DFT results

crystal, symmetry, case, functional, result
C12H24N2Te2, P-1, -, evGW@r2SCAN, calculated band-gap energy 3.70 eV
C6H16O14, P-1, at 2 GPa, LDA, calculated lowest direct band-gap energy E_dir 5.362 eV